Computed values

## thallium zinc fluoride Tl<sub>2</sub>Zn<sub>3</sub>F<sub>8</sub> (C2/m)
r2SCAN meta-GGA results
bulk modulus B: 40 GPa

## Ag2MgP2S6 (C2/c)
r2SCAN+rVV10 results
bulk modulus B: 41 GPa

## silver aluminum vanadium oxide AgAl<sub>3</sub>V<sub>2</sub>O<sub>10</sub> (R-3m)
r2SCAN+rVV10 results
bulk modulus B: 99 GPa

## platinum copper germanide Pt<sub>14</sub>CuGe (P4/mmm)
r2SCAN meta-GGA results
bulk modulus B: 256 GPa

## magnesium hafnium zirconium nitride MgHfZr<sub>2</sub>N<sub>4</sub> (I4/mmm)
r2SCAN meta-GGA results
bulk modulus B: 244 GPa

## NaAgNi2V2O8 (P-1)
r2SCAN+rVV10 results
bulk modulus B: 88 GPa

## potassium copper vanadium oxide K<sub>2</sub>CuV<sub>2</sub>O<sub>8</sub> (P2<sub>1</sub>)
r2SCAN+U results
bulk modulus B: 31 GPa

## norbergite-type Fe<sub>3</sub>BO<sub>6</sub>
r2SCAN+U results
bulk modulus B: 197 GPa

## lanthanum zinc oxide La<sub>2</sub>Zn<sub>2</sub>O<sub>5</sub> (Ima2)
r2SCAN meta-GGA results
bulk modulus B: 140 GPa

## Cs11La13N2Se3S20 (P1)
r2SCAN meta-GGA results
bulk modulus B: 39 GPa

## Sc3ZrC3 (I4132)
r2SCAN meta-GGA results
bulk modulus B: 126 GPa

## Ag3TaTe4 (P-43m)
r2SCAN meta-GGA results
bulk modulus B: 20 GPa

## La<sub>4</sub>BaAs<sub>4</sub>S (I4/mmm)
r2SCAN+rVV10 results
bulk modulus B: 65 GPa

## fcc elemental rhodium
r2SCAN meta-GGA results
bulk modulus B: 284 GPa
experiment: bulk modulus 282 GPa (298 K)

## Al<sub>2</sub>GaIr<sub>4</sub>CsGe (P4/nmm)
r2SCAN+rVV10 results
bulk modulus B: 63 GPa

## CS<sub>14</sub> (R-3m)
r2SCAN+rVV10 results
bulk modulus B: 12 GPa

## thorium ruthenium phosphide ThRu<sub>2</sub>P<sub>2</sub> (Pnma)
r2SCAN meta-GGA results
bulk modulus B: 198 GPa

## sodium tantalum gallium phosphide Na<sub>10</sub>TaGaP<sub>6</sub> (P2<sub>1</sub>/c)
r2SCAN meta-GGA results
bulk modulus B: 33 GPa

## Hf<sub>3</sub>GeN (Cmcm)
r2SCAN meta-GGA results
bulk modulus B: 181 GPa

## Mg6Rh5Au (Cmmm)
r2SCAN meta-GGA results
bulk modulus B: 123 GPa

## magnesium cobalt silicide MgCoSi (Pnma)
r2SCAN meta-GGA results
bulk modulus B: 128 GPa

## B18C5N17 (I-4)
r2SCAN meta-GGA results
bulk modulus B: 386 GPa

## lanthanum tin antimonide La<sub>4</sub>SnSb<sub>2</sub> (I-42d)
r2SCAN meta-GGA results
bulk modulus B: 53 GPa

## thulium tantalum carbide Tm<sub>6</sub>Ta<sub>5</sub>C<sub>11</sub> (C2/m)
r2SCAN meta-GGA results
bulk modulus B: 220 GPa